Simulation summary

Compound; Case; Method; Remark; Result
gas-phase protonolysis TS for BBr3 + N2H4 → BBr2NHNH2 + HBr; singlet PES; ωB97X-D3(BJ); -; "magnitude of the imaginary frequency 492 cm-1; total Hirshfeld charge on the first reactant's atoms -0.28 e"
transition structure for formation of SiCl3I and AlHI2 via gas-phase ligand exchange of SiHCl3 with AlI3; singlet PES; ωB97X-D3(BJ); -; "magnitude of the imaginary frequency 82 cm-1; Si-Al distance (additional bond between the two reactants) 2.95 Å; Si-Al Mayer bond order (additional bond between the two reactants) 0.17; total Hirshfeld charge on the first reactant's atoms -0.06 e"
transition state of the gas-phase reaction MoH2Cp2 + Si(O)(OSiH3)2 → MoH(OSiH(OSiH3)2)Cp2; "singlet path; second reactant: a molecular model of a silanone, which is an Si=O; surface modeled: silica"; ωB97X-D3(BJ); -; "magnitude of the imaginary frequency 409 cm-1; Mo-Si distance (additional bond between the two reactants) 3.06 Å; Mo-Si Mayer bond order (additional bond between the two reactants) 0.20; total Hirshfeld charge on the first reactant's atoms 0.55 e"
transition state of the gas-phase reaction HN(CH3)2 + Si(OCH3)(OSiH3)3 → CH3OH + Si(OSiH3)3(N(CH3)2); "singlet path, step 1 of 2; second reactant: a molecular model of a methoxy group; surface modeled: silica"; ωB97X-D3(BJ); -; "magnitude of the imaginary frequency 125 cm-1; total Hirshfeld charge on the first reactant's atoms 0.46 e"
the transition state of the gas-phase protolysis Pt(CH3)2(cod) + N2H4 → Pt(NH2NH)(CH3)(cod) + CH4; "singlet path; cod: 1,5-cyclooctadiene"; ωB97X-D3(BJ); -; "magnitude of the imaginary frequency 1569 cm-1; total Hirshfeld charge on the first reactant's atoms 0.07 e"
transition state of the gas-phase abstraction Ni(acac)2 + CH3 → Ni(CH3C(O)CHC(CH2)O)(acac) + CH4; "quartet path; acac: acetylacetonate"; ωB97X-D3(BJ); -; "magnitude of the imaginary frequency 1654 cm-1; total Hirshfeld charge on the first reactant's atoms -0.02 e; net spin population on the first reactant's atoms 2.46"
the transition state of the gas-phase reaction WF6 + Si(OOH)(OSiH3)3 → W(OOSi(OSiH3)3)F5 + HF; "singlet path; second reactant: a molecular model of a hydroperoxide; surface modeled: silica"; ωB97X-D3(BJ); -; "magnitude of the imaginary frequency 274 cm-1; total Hirshfeld charge on the first reactant's atoms 0.00 e"
the transition state of the gas-phase reaction Si(CH3)2(N(CH3)2)2 + cyclo[NHSiH2NHSiH2] → Si(CH3)2(N(CH3)2)(cyclo[NSiH2NHSiH2]) + HN(CH3)2; "singlet path; second reactant: a molecular model of a silazane ring of two Si; surface modeled: silicon nitride"; ωB97X-D3(BJ); -; "magnitude of the imaginary frequency 140 cm-1; total Hirshfeld charge on the first reactant's atoms 0.37 e"
transition state of the gas-phase reaction Hf(CH3)2Cp2 + Si(OH)(OSiH3)3 → Hf(OSi(OSiH3)3)(CH3)2Cp + CpH; "singlet path; second reactant: a molecular model of a lone silanol; surface modeled: silica"; ωB97X-D3(BJ); -; "magnitude of the imaginary frequency 1239 cm-1; total Hirshfeld charge on the first reactant's atoms 0.08 e"
TS(ZrCl4 + Si2H6 → Zr(SiH3)Cl3 + SiH3Cl, gas-phase silylation); singlet PES; ωB97X-D3(BJ); -; "magnitude of the imaginary frequency 199 cm-1; Zr-Si distance (additional bond between the two reactants) 2.83 Å; Zr-Si Mayer bond order (additional bond between the two reactants) 0.34; Zr-H distance (additional bond between the two reactants) 2.24 Å; Zr-H Mayer bond order (additional bond between the two reactants) 0.18; total Hirshfeld charge on the first reactant's atoms -0.08 e"
the transition state of the gas-phase abstraction WO2Cl2 + SiH3 → WO2Cl + SiH3Cl; doublet path; ωB97X-D3(BJ); -; "magnitude of the imaginary frequency 156 cm-1; W-Si distance (additional bond between the two reactants) 2.78 Å; W-Si Mayer bond order (additional bond between the two reactants) 0.42; total Hirshfeld charge on the first reactant's atoms -0.19 e; net spin population on the first reactant's atoms 0.76"
transition state of the gas-phase reaction Ru(C6H6) + Si(OH)4 → RuH(OSi(OH)3)(C6H6); "triplet path; second reactant: a molecular model of a silanol, in a model with no Si-H; surface modeled: silica"; ωB97X-D3(BJ); another of the model's groups binds in the highest saddle, which may lie too low; "magnitude of the imaginary frequency 1224 cm-1; total Hirshfeld charge on the first reactant's atoms 0.27 e; net spin population on the first reactant's atoms 1.81"
transition state of the gas-phase protolysis Ru(EtCp)(dmpd) + HCl → Ru(dmpd)Cl + EtCpH; "singlet path; EtCpH: 1-ethylcyclopentadiene, dmpd: 2,4-dimethylpentadienyl"; ωB97X-D3(BJ); -; "magnitude of the imaginary frequency 237 cm-1; total Hirshfeld charge on the first reactant's atoms 0.50 e"
gas-phase transition state leading from WF6 and cyclic CH2SiH2CH2SiH2 to W(CH2SiH2CH2SiH2F)F5; "singlet path; second reactant: a molecular model of a carbosilane ring of two Si; surface modeled: a low-k organosilicate"; ωB97X-D3(BJ); -; "magnitude of the imaginary frequency 246 cm-1; total Hirshfeld charge on the first reactant's atoms -0.11 e"
transition state for gas-phase oxidative addition of H2O to Co(CO)2(NO) to give CoH(OH)(CO)2(NO); singlet PES; ωB97X-D3(BJ); spin-contaminated; "magnitude of the imaginary frequency 857 cm-1; total Hirshfeld charge on the first reactant's atoms 0.21 e; magnitude of the net spin population on the first reactant's atoms 0.09"
transition state of the gas-phase reaction Ru(C2H5)Cp(CO)2 + Si(OH)(CH3)(OSiH3)2 → Ru(OSi(CH3)(OSiH3)2)Cp(CO)2 + C2H6; "singlet path; second reactant: a molecular model of a silanol beside a methyl; surface modeled: a low-k organosilicate"; ωB97X-D3(BJ); -; "magnitude of the imaginary frequency 1096 cm-1; Ru-H distance (additional bond between the two reactants) 1.96 Å; Ru-H Mayer bond order (additional bond between the two reactants) 0.14; total Hirshfeld charge on the first reactant's atoms 0.13 e"